DFT results

Calculations on Ag2SrSnCl6 (space group R3, no. 146) with PET-MAD-S 1.6 (machine-learned potential) yield a volume of 27.8 Å³/atom. With PBEsol, we obtain for CoIr2Si6 (space group P-3m1, no. 164) a volume of 14.3 Å³/atom.